Simulation summary

formula & symmetry & case & method & remark & surface energy per unit area [J/m^2] \\
\hline
UOS(100) & P4/nmm & 5.6 Å thin film & DFT-r2SCAN & doubtful: it includes the strain energy of another functional's geometry & 0.97 \\